DFT results

crystal; system; functional; density of states within about 0.4 eV of the Fermi level [states/eV per atom]
Ge2Si3C5; Pb substituting for Si (site 2 of 3) in a sheet, 1 in 12; LDA; 0.130